LaGaO3(001)/NaInS2(10-14) stack, fit 2 by r²SCAN+rVV10 => work of separation 0.835 J/m², shortest distance across 2.15 Å, interface dipole -0.345 eV
AgInS2(110)/PrOI(001) stack by r²SCAN+rVV10 => work of separation 0.230 J/m², shortest distance across 3.41 Å, interface dipole 0.409 eV
rock salt-structured LiF(001) covered by Ni(001) by r²SCAN+rVV10 (remark: this method failed a lab check: a work of adhesion's change between two substrates) => work of separation 0.420 J/m², work of adhesion (at most twice the metal's surface energy) 0.419 J/m², contact angle 149 degrees
Pm-3m ThTe(111) on P21/c ZrO2(110) by r²SCAN+rVV10 (remark: this method failed a lab check: work of separation) => work of separation 1.96 J/m²